Cu3Sn in I4/mmm was studied in DFT-r2SCAN, where its imaginary dielectric function ε2 (interband only) at 3 eV equals 7.6 and its imaginary dielectric function ε2 (interband only) at 5 eV equals 7.6.
C5H11NO5 in Cc was studied in r2SCAN+rVV10 shifted to the HSE06 gap, where its refractive index at 589 nm for light polarized along b equals 1.57, its refractive index at 589 nm for light polarized at 20° to a equals 1.58 and its refractive index (589 nm, 43° from c) equals 1.60.
CaPdCuGa in R3m was studied in DFT-r2SCAN, where its average net Bader charge per Ca atom equals 1.42 e, its average net Bader charge per Pd atom equals -1.08 e, its average net Bader charge per Cu atom equals -0.38 e and its average net Bader charge per Ga atom equals 0.04 e.
Within DFT-r2SCAN, CuAgSn in F-43m is found to have a reflectance at a wavelength of 450 nm of 45 %, a reflectance at a wavelength of 550 nm of 60 %, a reflectance at a wavelength of 633 nm of 86 % and a reflectance at a wavelength of 650 nm of 89 %.
Ca2Pd4Ga3Al in P-4m2 was studied in DFT-r2SCAN, where its calcium electric field gradient (Vzz) equals 0.97 ×10²¹ V/m², its (Vxx − Vyy)/Vzz at the Ca site equals 0.30, its magnitude of the Ca quadrupole coupling constant equals 0.961 MHz, its position of the highest-frequency peak in the calcium NQR spectrum equals 0.204 MHz, its aluminum electric field gradient (Vzz) equals -1.41 ×10²¹ V/m² and its (Vxx − Vyy)/Vzz at the Al site equals 0.00.
Within DFT-r2SCAN, La3RhAg2In3 in P-62m is found to have a Rh–In nearest-neighbor distance of 2.87 Å, an Ag–In nearest-neighbor distance of 2.99 Å and a La–Rh nearest-neighbor distance of 3.04 Å.
Within DFT-r2SCAN, Y2HfRh5B2 in P4/mbm is found to have an imaginary dielectric function ε2 (interband only) at 0.5 eV of 63, an imaginary dielectric function ε2 (interband only) at 0.75 eV of 50, an imaginary dielectric function ε2 (interband only) at 1 eV of 30, an imaginary dielectric function ε2 (interband only) at 1.25 eV of 23, an imaginary dielectric function ε2 (interband only) at 1.5 eV of 18 and an imaginary dielectric function ε2 (interband only) at 2 eV of 15.
K(HF)(H2PO4) in P21/c was studied in DFT-r2SCAN, where its elastic constant C46 equals 1.8 GPa.
CaWO4·2H2O in C2/c was studied in r2SCAN+rVV10, where its hole DOS mass mdh equals 13 m0, its effective DOS Nv (T = 300 K) equals 1.2e+21 cm^-3 and its splitting of the top two valence bands equals 0.00 eV.
SrY5Ag6 in Cmmm was studied in DFT-r2SCAN, where its Sr 4d partial density of states at the Fermi level per eV per Sr atom equals 0.62, its Y 4d partial density of states at the Fermi level per eV per Y atom equals 0.87 and its Ag 4d partial density of states at the Fermi level per eV per Ag atom equals 0.056.
Na6VF12 in P-1 was studied in r2SCAN shifted to the HSE06 gap, where its refractive index (589 nm, 35° from c) equals 1.51, its refractive index at 589 nm for light polarized at 36° to a equals 1.53 and its index of refraction at 45° to the b-axis for a wavelength of 589 nm equals 2.08.
Within r2SCAN+U, TlSrMoF6 in P-31c is found to have a mean atoms-in-molecules (AIM) basin volume for Tl of 32.1 Å^3, a mean atoms-in-molecules (AIM) basin volume for Sr of 18.2 Å^3, a mean atoms-in-molecules (AIM) basin volume for Mo of 13.3 Å^3 and a mean atoms-in-molecules (AIM) basin volume for F of 17.7 Å^3.
Within r2SCAN+U, Ni2HfGeO6 in R3 is found to have a magnetization M of 0.00 μ_B/atom.
Within DFT-r2SCAN, K4Pa3TaN8 in R-3m is found to have a V/N of 16.8 A^3/atom.
Within DFT-r2SCAN, RhIrCu in P63mc is found to have a rhodium electric field gradient (Vzz) of -2.51 ×10²¹ V/m², a (Vxx − Vyy)/Vzz at the Rh site of 0.00, a copper electric field gradient (Vzz) of -2.03 ×10²¹ V/m², a (Vxx − Vyy)/Vzz at the Cu site of 0.00, a magnitude of the Cu quadrupole coupling constant of 10.8 MHz and a position of the highest-frequency peak in the copper NQR spectrum of 5.41 MHz.
Within DFT-r2SCAN, Sc2NiSi3 in Fmmm is found to have a heat of formation of -0.77 eV per atom.
Within r2SCAN+rVV10, BaSbP in P21/m is found to have a V/N of 30.5 A^3/atom.
Mg2TiIr3 in Cmmm was studied in DFT-r2SCAN, where its heat of formation equals -0.71 eV per atom.
ScZr2Ni3Al3 in Amm2 was studied in DFT-r2SCAN, where its heat of formation equals -0.67 eV per atom.
Within r2SCAN+rVV10, TlZrPS5 in P-1 is found to have a bulk-to-shear modulus ratio of 1.93, a longitudinal wave velocity of 2.83 km s⁻¹, a transverse sound velocity of 1.57 km s⁻¹, an average elastic wave velocity vm of 1.75 km s⁻¹, a Debye temperature of 177 K and a minimal lattice thermal conductivity (k_min) of 0.39 W/m-K.
Within r2SCAN+rVV10, InAl3Sb4 in P-43m is found to have a calculated bandgap energy of 1.18 eV.
Ti2Ni3Pd3 in Pmmm was studied in DFT-r2SCAN, where its imaginary dielectric function ε2 (interband only) at 3 eV equals 24 and its imaginary dielectric function ε2 (interband only) at 5 eV equals 7.2.
Ca2GeSi in Amm2 was studied in DFT-r2SCAN, where its B0 equals 54 GPa.
La4Y5Sc2 in C2/m was studied in DFT-r2SCAN, where its ħω_p equals 1.86 eV, its rms electron group velocity at EF equals 1.75 ×10⁵ m/s, its interconnect figure of merit ρλ equals 26.9 ×10⁻¹⁶ Ω m², its lowest free-carrier plasma energy equals 1.52 eV, its Drude plasma energy (maximum over directions) equals 2.34 eV and its ρλ along the most favorable axis equals 17.6 ×10⁻¹⁶ Ω m².
Within DFT-HSE06, C9H13Cl2NO2 in P21 is found to have a calculated bandgap energy of 4.70 eV.
La2NiAl6Si4 in R-3m was studied in DFT-r2SCAN, where its mean atoms-in-molecules (AIM) basin volume for La equals 23.1 Å^3, its mean atoms-in-molecules (AIM) basin volume for Ni equals 29.9 Å^3, its mean atoms-in-molecules (AIM) basin volume for Al equals 8.8 Å^3 and its mean atoms-in-molecules (AIM) basin volume for Si equals 33.3 Å^3.
Within DFT-r2SCAN, Sr2MgPaS5 in Cmc21 is found to have a V/N of 24.8 A^3/atom.
Within DFT-r2SCAN, La2Cu3 in Cmce is found to have a dNN(Cu–Cu) of 2.53 Å and a La–Cu nearest-neighbor distance of 3.05 Å.
C17H10F6N2NiOS2 in P-1 was studied in r2SCAN+rVV10, where its average net Bader charge per N atom equals -1.20 e, its average net Bader charge per H atom equals 0.16 e, its average net Bader charge per Ni atom equals 0.81 e, its average net Bader charge per C atom equals 0.31 e, its average net Bader charge per O atom equals -1.20 e and its average net Bader charge per S atom equals -0.01 e.
Within DFT-r2SCAN, Sr5MgIn4 in P4/mmm is found to have a volume-specific absorption cross-section σ_abs/V of a small sphere in H₂O (400–700 nm) of 31 μm²/μm³ and a volume-specific absorption cross-section σ_abs/V of a small sphere in H₂O (700–1350 nm) of 6.9 μm²/μm³.
Within r2SCAN+rVV10, Fr2RbYbCl6 in Fm-3m is found to have a m(Yb) of 0.90 μB.
FeCo4 in R-3m was studied in DFT-r2SCAN, where its DOS at the Fermi level equals 0.71 per eV per atom.